DFT results

formula  case  method  remark  enthalpy at 298 K relative to the separated reactants [kJ/mol]
product complex (PC) for the ligand exchange MoOF4(g) + SiH2Cl2(g) → MoOClF3(g) + SiH2ClF(g)  singlet state  ωB97M-V//ωB97X-D3(BJ)  not checked against measurements  -53.7